Computed values

1. RhCl(CO)2(ads) → Rh(CO)2(ads) + Cl(ads) on RhAl(110) with mixed Al/Rh termination: r2SCAN+rVV10//rev-vdW-DF2 (remark: the same calculation in rev-vdW-DF2 missed its lab check; it probably has a faster way to split; no saddle was found on the path) maximum energy along the proposed reaction path, relative to the adsorbed reactant 0.10 eV, peak energy of the proposed reaction pathway with respect to the gaseous reactant -3.60 eV